DFT results

We ran rVV10 on LuSbI6 (space group C2) and found that its calculated smallest direct gap is 2.392 eV.
We ran r2SCAN+D4 on Ba₂BeN₂ (space group I4/mmm) and found that its calculated band gap is 1.10 eV.